When α-Cs2MoO4 (Pnma) is calculated with r2SCAN, an upper bound, the polar well depth is 0.0 meV per atom and the energy barrier for polarization reversal is 0.0 meV per atom.